| Crystal | Case | Method | Remark | Result |
|---|---|---|---|---|
| adsorbate-free Ir (111) facet | Si atom (in a molecule with no bond to the surface; bonded to 3 H and N) of intact adsorbed SiH3(NiPr2), coverage 0.98 per nm² | PBEsol ΔSCF on r2SCAN+rVV10 geometries | not checked against measurements; at best metastable, as a reacted form is lower; the hole is probably overscreened in this small cell | vacuum-referenced Si 2p3/2 BE shift (adsorbate-free substrate's work function added) from the gas-phase SiH3(NiPr2) value for Si with bonds to 3 H and N -0.27 eV |
| InGaZnO4 with an amorphous structure | O atom (bonded to 2 Ga and 1 Zn; 3.26 Å from the defect) at an O vacancy holding one H (charge -1; as H on metal; the missing O was bonded to 1 Ga and 3 Zn; nearest metals Zn at 1.6 Å, Zn at 1.8 Å, Ga at 1.9 Å, Zn at 2.0 Å and In at 3.4 Å) | LAK on r2SCAN geometries | such values missed their lab check; a learned potential made the glass; metals trap two of the electrons, and in HSE06 such forms are almost never as stable as charge +1 | ¹⁷O quadrupole coupling C_Q (eQV_zz/h) 4.08 MHz |